compound	symmetry	system	theory	Ni–Ni bond length (most elongated bond, biaxial strain ε = 9%) [Å]	Ni–Ni bond length (most elongated bond, biaxial strain ε = 10%) [Å]	Ni–Ni bond length (most elongated bond, biaxial strain ε = 11.2%) [Å]	Ni–Ni bond length (most elongated bond, biaxial strain ε = 11.7%) [Å]	Ni–Ni bond length (most elongated bond, biaxial strain ε = 12%) [Å]	Ni–Ni bond length (most elongated bond, biaxial strain ε = 12.5%) [Å]
orthorhombic nickel monosilicide	Pnma	MnP-type phase, lattice parameters b < a < c, strained equibiaxially in tension parallel to (001), stress-free along the normal	r²SCAN	2.868	2.894	2.927	2.944	2.954	2.973